| compound | case | method | remark | core-level Al 2p3/2 binding-energy shift (relative to Al bonded to 3 N in gaseous Al(NMe2)3) [eV] |
|---|---|---|---|---|
| OH-terminated amorphous Al2O3 (7.2 OH nm⁻²) | Al atom (bonded to 3 N, and to O of the surface) of intact adsorbed Al(NMe2)3, surface coverage 0.90 nm⁻² | HSE06 ΔSCF on r²SCAN+rVV10 geometries | not checked against measurements; one small patch, and a learned potential made the glass; the surface is metastable, as it has a lower form; at best metastable, as a reacted form is lower; a bond of the surface opens | 0.17 |